DFT results

With DFT-PBEsol, we obtain for orthorhombic Si2Se [Cmcm, no. 63] a magnetic moment per atom of 0.0 μB/atom.

Calculations on tetragonal Hg2SnSiP4 [I-4, no. 82] with r2SCANh yield a magnetic moment per atom of 0.0 μB/atom.

Calculations on hexagonal Ca6GaN5 [P6_3/mcm, no. 193] with DFT (r2SCAN) yield a magnetic moment per atom of 0.0 μB/atom.

With DFT (r2SCAN), we obtain for hexagonal Ho2NiSi3 [P6/mmm, no. 191] (remark: 4f moments left out) a magnetic moment per atom of 0.0 μB/atom.

With DFT (r2SCAN), we obtain for tetragonal AgCd2AlSe4 [I-42m, no. 121] a magnetic moment per atom of 0.0 μB/atom.

With r2SCAN+rVV10, we obtain for orthorhombic Rb2MoO4 (dirubidium molybdate) [Pnma, no. 62] a magnetic moment per atom of 0.0 μB/atom.

With hybrid DFT (HSE06), we obtain for monoclinic Zn2TiO4 (dizinc titanate) [C2/m, no. 12] a magnetic moment per atom of 0.0 μB/atom.

With rev-vdW-DF2, we obtain for orthorhombic AgBi3 [Imm2, no. 44] a magnetic moment per atom of 0.0 μB/atom.

Calculations on tetragonal Fe2BeSi [I4/mmm, no. 139] with DFT (r2SCAN) yield a magnetic moment per atom of 0.0 μB/atom.

With r2SCAN+rVV10, we obtain for RbUCl6 [R-3] (remark: the magnetic order is undecided) a magnetic moment per atom of 0.1 μB/atom.

Calculations on tetragonal NbAs (niobium monoarsenide) [I4_1md, no. 109] with DFT-PBEsol yield a magnetic moment per atom of 0.0 μB/atom.

Calculations on Ag7AuAl8O16 [P-6m2] with hybrid DFT (HSE06) yield a magnetic moment per atom of 0.0 μB/atom.

Calculations on Y3Mg2Pd3 [P63/mcm] with DFT (r2SCAN) yield a magnetic moment per atom of 0.0 μB/atom.

With r2SCAN+rVV10, we obtain for cubic NaPF6 (sodium hexafluorophosphate) [Fm-3m, no. 225] a magnetic moment per atom of 0.0 μB/atom.

Calculations on monoclinic Ca3Al8IrO16 [Cm, no. 8] with DFT (r2SCAN) (remark: the magnetic order is undecided) yield a magnetic moment per atom of 0.1 μB/atom.

Calculations on monoclinic Ca7Sc16TiSe32 [C2/m, no. 12] with HSEsol (remark: the magnetic order is undecided) yield a magnetic moment per atom of 0.0 μB/atom.